Simulation summary

Within r²SCAN, rhombohedral CoPd2PtSe6 in No. 148 is found to have a ΔEf of -0.26 eV atom⁻¹.
Cu2SnSiF12 in P-1 was studied in SevenNet-0 (machine-learned potential), where its ΔEf equals -2.26 eV atom⁻¹.
rhombohedral LaBiO2 in No. 166 was studied in PBEsol, where its ΔEf equals -2.36 eV atom⁻¹.
MgIn2SnN4 in Pmm2 was studied in WC, where its ΔEf equals -0.24 eV atom⁻¹.
Within vdW-DF-cx, monoclinic YInCl6 in No. 15 is found to have a ΔEf of -1.97 eV atom⁻¹.
Within HSE06, tetragonal CsCdCl2Br in No. 123 is found to have a ΔEf of -1.54 eV atom⁻¹.
orthorhombic Sc2IrCrO8 in No. 65 was studied in MS-B86bl (remark: doubtful: it includes the strain energy of another functional's geometry), where its ΔEf equals -1.95 eV atom⁻¹.
trigonal AlB2P2Sb in No. 156 was studied in PET-OMAD-S (machine-learned potential), where its ΔEf equals -0.01 eV atom⁻¹.
Within SCAN+rVV10, tetragonal WCo3Si5 in No. 119 is found to have a ΔEf of -0.35 eV atom⁻¹.
Within PET-OMat-S (machine-learned potential), monoclinic SrAg2GeS3Se in No. 4 is found to have a ΔEf of -0.73 eV atom⁻¹.
Rb2SCl4Br2 in I4/mmm was studied in HSE06, where its ΔEf equals -0.95 eV atom⁻¹.
rhombohedral Pb4ZnSe3Te2 in No. 166 was studied in HSE06, where its ΔEf equals -0.48 eV atom⁻¹.
orthorhombic Hf2TiCrN4 in No. 25 was studied in LDA (remark: doubtful: it includes the strain energy of another functional's geometry), where its ΔEf equals -1.78 eV atom⁻¹.
trigonal Sn3Se2Te in No. 164 (relaxed from P-3m1) was studied in SCAN (remark: doubtful: it includes the strain energy of another functional's geometry), where its ΔEf equals -0.31 eV atom⁻¹.
Within MACE-MPA-0+D3(BJ) (machine-learned potential), monoclinic Ag4HgGe2Te7 in No. 9 is found to have a ΔEf of -0.01 eV atom⁻¹.
Within HSE06, trigonal SrMnTeO6 in No. 149 is found to have a ΔEf of -1.83 eV atom⁻¹.
Within vdW-DF-cx, rhombohedral Zr6NO in No. 148 (remark: doubtful: it includes the strain energy of another functional's geometry) is found to have a ΔEf of -1.35 eV atom⁻¹.
Y2Pt4CdGa in P-3m1 was studied in LDA (remark: doubtful: it includes the strain energy of another functional's geometry), where its ΔEf equals -0.93 eV atom⁻¹.
Within HSE06, orthorhombic lithium nitridoferrate(II) in No. 71 (remark: doubtful: the run may have ended in a false, metastable or unconverged electronic or spin state) is found to have a ΔEf of -0.30 eV atom⁻¹.
triclinic C20H13Br2Sb in No. 2 was studied in r²SCAN+D4 (remark: doubtful: it includes the strain energy of another functional's geometry), where its ΔEf equals 0.03 eV atom⁻¹.
Within LAK, monoclinic RuRhFe2P4 in No. 6 (remark: doubtful: it includes the strain energy of another functional's geometry) is found to have a ΔEf of -0.33 eV atom⁻¹.
tetragonal BaW7O9 in No. 123 was studied in r²SCAN, where its ΔEf equals -1.64 eV atom⁻¹.
tetragonal TaW4Mo5 in No. 123 was studied in HSE06 (remark: doubtful: it includes the strain energy of another functional's geometry), where its ΔEf equals -0.07 eV atom⁻¹.
cubic ZnTi2O4 in No. 227 was studied in PBEsol, where its ΔEf equals -2.55 eV atom⁻¹.